Simulation summary

[r2SCAN+rVV10] an SnS-type monolayer of SnS, at +4% strain along the zigzag axis with the other axis held, relaxed from a polar start (remark: not checked against measurements): calculated band gap = 1.95 eV
[HSE06 on r2SCAN+rVV10 geometries] monoclinic (P21/c) HfO2 with Y on 6.25% of the cation sites and compensating vacancies on 1.56% of the O sites, clamped to the polar phase's (111) plane at +2% biaxial strain, in its own lowest orientation, one quasi-random Hf30Y2O63 cell (remark: not checked against measurements): calculated band gap (counting any defect levels) = 5.12 eV
[HSE06 on r2SCAN+rVV10 geometries] antipolar Pbca phase of HfO2 with Co substituted on 3.12% of the cation sites and 1.56% of the O sites vacant for charge compensation, fully relaxed Hf31CoO63 supercell, one special quasi-random structure (remark: not checked against measurements): calculated band gap (counting any defect levels) = 4.41 eV
[DFT (PBEsol)] zb-AlN:Ga with Ga on 8.33% of cation sites, fully relaxed Al44Ga4N48 supercell, one special quasi-random structure (remark: the same calculation in HSE06 missed its lab check): calculated band gap (counting any defect levels) = 3.18 eV
[r2SCAN+rVV10] cerium-doped HfO2, antipolar orthorhombic phase (Pbca), dopant concentration 18.8% of cation sites, fully relaxed Hf26Ce6O64 supercell, one special quasi-random structure (remark: not checked against measurements): calculated band gap (counting any defect levels) = 2.36 eV
[r2SCAN meta-GGA] indium-doped wurtzite AlN (8.33% of cation sites), fully relaxed Al44In4N48 supercell, one special quasi-random structure (remark: the same calculation in HSE06 missed its lab check): calculated band gap (counting any defect levels) = 4.02 eV
[DFT (PBEsol)] layered hexagonal (held flat) GaN with Ca on 16.7% of the cation sites and Zr on 16.7% of the cation sites, stress-free, one quasi-random Ga32Ca8Zr8N48 cell (remark: the same calculation in HSE06 missed its lab check): calculated band gap (counting any defect levels) = 1.19 eV
[rev-vdW-DF2 with spin-orbit coupling] bilayer HfS2 stacked AbC AcB with one layer rotated in plane by 180°, in-plane lattice strained +4% along both axes, site letters run upward, cations lowercase and anions uppercase (remark: not checked against measurements): calculated band gap = 1.44 eV
[DFT (PBEsol)] polar orthorhombic (Pca21) HfO2 with Be on 3.12% of the cation sites and compensating vacancies on 1.56% of the O sites, stress-free, one quasi-random Hf31BeO63 cell (remark: not checked against measurements): calculated band gap (counting any defect levels) = 3.79 eV
[HSE06 on r2SCAN+rVV10 geometries] boron-doped wurtzite GaN (4.17% of cation sites), (0001) growth plane, -1% biaxial strain, disorder represented by a single quasi-random Ga46B2N48 supercell (remark: this method missed its lab check): calculated band gap (counting any defect levels) = 3.42 eV
[DFT-LDA] B-doped rocksalt AlN with 8.33% of the cation sites substituted, fully relaxed Al44B4N48 supercell, one special quasi-random structure (remark: the same calculation in HSE06 missed its lab check): calculated band gap (counting any defect levels) = 3.25 eV
[HSE06 on r2SCAN+rVV10 geometries] wurtzite Al0.67Sc0.33N with Mg on 4.17% of the cation sites and O on 4.17% of the anion sites, zero stress, single Al30Sc16Mg2N46O2 SQS, homogeneous polarization switching via the nonpolar h-BN-like phase: calculated band gap (at the transition state) = 3.00 eV